| crystal | method | B-N distance in the transition state (breaking bond) [Å] | magnitude of the transition state's imaginary frequency (rigid slab) [cm-1] | net Bader charge on the adsorbate in the transition state [e] | zero-point correction to the forward barrier [eV] |
|---|---|---|---|---|---|
| formation of B* and N* from BN* on the Si-terminated IrSi(011) slab (bulk lattice parameters b < a < c) | rev-vdW-DF2 | 2.12 | 210 | -1.49 | -0.07 |